Calculated properties

Ce6PuCoSn2 in Fm-3m, No. 225
functional: r²SCAN
5p orbital population per Sn atom (occupied states): 2.8
mean energy of the filled tin 5p states measured from the Fermi level: -1.40 eV

Sc3Zn2Ga4 in C2/m, No. 12
functional: r²SCAN
Sc-3d N(EF) per eV per Sc atom: 0.95
Zn-3d N(EF) per eV per Zn atom: 0.017
Ga-4s N(EF) per eV per Ga atom: 0.013
Ga-4p N(EF) per eV per Ga atom: 0.23

Mn2Ru in Cmcm
functional: r²SCAN
DOS(EF): 0.37 per eV per atom

NpCo2 in R3m, No. 160
functional: r²SCAN
Im ε_inter at ħω = 3 eV: 26
Im ε_inter at ħω = 5 eV: 11

Ni3Pt2Zn4 in C2/m, No. 12
functional: r²SCAN
average Bader volume of Ni: 11.5 Å3
average Bader volume of Pt: 18.5 Å3
average Bader volume of Zn: 10.7 Å3

RbV(SO4)2 in P-3, No. 147
functional: r2SCAN+U
μ_V: 1.58 Bohr magnetons

NaAgNpCl6 in P-31c, No. 163
functional: r2SCAN+U
distance between the nearest neptunium and chlorine atoms: 2.62 Å
distance between the nearest silver and chlorine atoms: 2.77 Å
distance between the nearest sodium and chlorine atoms: 2.78 Å

Cu2PtSi in Imm2, No. 44
functional: r²SCAN
mean Bader charge on copper atoms: 0.21 e
mean Bader charge on platinum atoms: -0.97 e
mean Bader charge on silicon atoms: 0.56 e

La2Ir4AuSb3 in P-4m2, No. 115
functional: r²SCAN
dip position in the reflection spectrum: 620 nm
R at the reflectance dip: 46 %

Th2CoNiSi4 in Amm2, No. 38
functional: r²SCAN
ΔHf: -0.83 eV per atom

C5H8BF3N2 in P2_1/m, No. 11
functional: r2SCAN+rVV10
B-site Vzz: -0.78 ×10²¹ V/m²
EFG asymmetry parameter η at the B site: 0.03
size of the B NMR quadrupolar coupling CQ: 0.769 MHz
highest ν_NQR(B): 0.384 MHz

Y2AlSiC in P2_1/m, No. 11
functional: r²SCAN
Im ε_inter at ħω = 3 eV: 12
Im ε_inter at ħω = 5 eV: 9.0

HfPt2Zn in Pmmn, No. 59
functional: r²SCAN
free-carrier plasma energy without interband screening: 4.90 eV
smallest principal value of unscreened ħω_p: 3.86 eV
lowest volume plasmon energy Ep: 14.37 eV
solar absorptivity of the opaque material: 44 %
daylight transmittance of a 10 nm film: 22 %
spectral width of the hyperbolic regime: 0.00 eV

Tl3TbBi2Te6 in C2/m
functional: r2SCAN+rVV10
me*: 0.24 m0

Mg2PdIn in P4/mmm, No. 123
functional: r²SCAN
remark: metallic, and in good metals electrons carry most of the heat
κel at 300 K from the Wiedemann–Franz relation: 120 W m⁻¹ K⁻¹
Pugh's ratio B/G: 2.23
longitudinal sound velocity: 4.20 km/s
transverse sound velocity: 2.23 km/s
average speed of sound: 2.49 km/s
ΘD: 278 K
κph,min: 0.68 W m⁻¹ K⁻¹

TlMgRu2O8 in C2/m, No. 12
functional: r²SCAN
Tl-site Vzz: -11.5 ×10²¹ V/m²
EFG asymmetry parameter η at the Tl site: 0.01
Mg-site Vzz: -0.40 ×10²¹ V/m²
EFG asymmetry parameter η at the Mg site: 0.39
size of the Mg NMR quadrupolar coupling CQ: 1.91 MHz
highest ν_NQR(Mg): 0.557 MHz

CaAg2Al in R-3m
functional: r²SCAN
distance between the nearest silver and aluminum atoms: 2.69 Å
distance between the nearest calcium and silver atoms: 3.03 Å

Ti4PdAu in P4/mmm, No. 123
functional: r²SCAN
elastic stiffness C11: 227 GPa
elastic stiffness C12: 93.8 GPa
elastic stiffness C13: 134 GPa
elastic stiffness C33: 159 GPa
elastic stiffness C44: 89.9 GPa
elastic stiffness C66: 60.4 GPa

LiVTe3O12 in P2, No. 3
functional: r²SCAN
ΔHf: -1.35 eV per atom

Y2Cu5Zn12 in R-3m, No. 166
functional: r²SCAN
reflectivity at 450 nm: 45 %
reflectivity at 550 nm: 57 %
reflectivity at 633 nm: 71 %
reflectivity at 650 nm: 73 %

Ca2Cu15Zn2 in R-3m, No. 166
functional: r²SCAN
bulk resistivity times mean free path along the axis where the product is largest: 12.0 ×10⁻¹⁶ Ω m²

K4NaMn3Br12 in Im-3m
functional: r2SCAN+U+rVV10
net magnetization: 0.70 μB per atom

ordered Rb2Te0.5Se0.5 in P4/mmm, No. 123
functional: HSE06
computed min. direct gap: 2.67 eV
computed Eg (with SOC): 2.48 eV
computed smallest direct gap including spin–orbit coupling (SOC): 2.48 eV

CrNiRhIr in Pmm2, No. 25
functional: r²SCAN
d(log moment)/d(log volume): 2.54
K: 227 GPa

KNpF6 in P-31c
functional: r2SCAN+U
3p orbital population per K atom (occupied states): 6.0
K 3p-band center vs. VBM (occupied states): -10.72 eV
6d orbital population per Np atom (occupied states): 1.3
Np 6d-band center vs. VBM (occupied states): -4.07 eV
5f orbital population per Np atom (occupied states): 3.4
Np 5f-band center vs. VBM (occupied states): -1.80 eV

Cs2AmO2Cl4 in C2/m, No. 12
functional: r2SCAN+rVV10
μ_Am: 2.58 Bohr magnetons
μ_O: -0.17 Bohr magnetons

SrPd12Si6 in R-3m, No. 166
functional: r²SCAN
free-carrier plasma energy without interband screening: 3.14 eV
smallest principal value of unscreened ħω_p: 3.06 eV
lowest volume plasmon energy Ep: 17.15 eV
plasmonic figure of merit −ε′/ε″ at 633 nm: 0.04
solar absorptivity of the opaque material: 44 %
daylight transmittance of a 10 nm film: 29 %

YMg3Ag2 in C2/m, No. 12
functional: r²SCAN
absorption cross section per particle volume (C_abs/V) for a small sphere immersed in water, 400 to 700 nm: 20 μm²/μm³
absorption cross section per particle volume (C_abs/V) for a small sphere immersed in water, 700 to 1350 nm: 4.1 μm²/μm³

C10H9BrO3 in P21
functional: r2SCAN+rVV10
4p orbital population per Br atom (occupied states): 5.0
Br 4p-band center vs. VBM (occupied states): -2.40 eV

BaInBi3 in Pmn21
functional: r2SCAN+rVV10
real part of the dielectric constant at a wavelength of 633 nm: -0.13
imaginary part of the relative permittivity at 633 nm: 17

CdCoPuO6 in P-31c, No. 163
functional: r2SCAN+U
basal-plane hole effective mass: 3.0 m0
hole effective mass along the c axis: 2.3 m0

ordered Mg0.5Zn1.5Hf in P4/mmm, No. 123
functional: r²SCAN
spectral width of the hyperbolic regime: 0.00 eV
mean imaginary dielectric constant ε₂ due to interband transitions at wavelengths of 800 to 2500 nm: 36